orthorhombic Sm(SeO3)Cl (Pnma), at 300 K by r2SCAN -> a-axis κ_ph within one 100 nm crystallite 0.75 W/m·K, κ_L along b in a single 100 nm grain 2.2 W/m·K, intragrain lattice thermal conductivity along c for a grain size of 100 nm 1.3 W/m·K
PtSi3As2 (P1), at 600 K by r2SCAN -> a-axis κ_ph within one 100 nm crystallite 5.3 W/m·K, κ_L along b in a single 100 nm grain 5.7 W/m·K, intragrain lattice thermal conductivity along c for a grain size of 100 nm 5.3 W/m·K